First-principles data

Task: estimate the r2SCAN molecular dynamics result for a recoiling Al atom in Al2O3 (corundum structure, bonded to 6 O, 190-atom cell at 0 K, kicked along [1 -0.81 -0.19 -0.49], 39° from pointing at a bonded neighbour, on a line that passes 0.7 Å from the Al atom 3.1 Å ahead).
Answer: maximum kinetic energy of any atom other than the PKA at a recoil energy of 35.7 eV 5.7 eV, maximum kinetic energy of any atom other than the PKA at a recoil energy of 42.8 eV 7.1 eV, maximum kinetic energy of any atom other than the PKA at a recoil energy of 51.4 eV 8.9 eV, maximum kinetic energy of any atom other than the PKA at a recoil energy of 56.3 eV 9.9 eV and maximum kinetic energy of any atom other than the PKA at a recoil energy of 61.6 eV 10.9 eV